We ran HSE06 hybrid DFT on Hg on the Ti site (HgTi) in antiferrodistortive SrTiO$_{3}$ (charge -1, spin 1/2, about C1 symmetry, nucleus: Hg with 6 O at 2.09 to 2.26 Å, part of the defect and with the most spin) (remark: this charge is never the stable one; some of the distortion may be the host's own; the isotropic part lacks core polarization) and found that its principal ¹⁹⁹Hg hyperfine value (smallest in size) is -1528 MHz, its principal ¹⁹⁹Hg hyperfine value (middle in size) is -1566 MHz and its principal ¹⁹⁹Hg hyperfine value (largest in size) is -2039 MHz.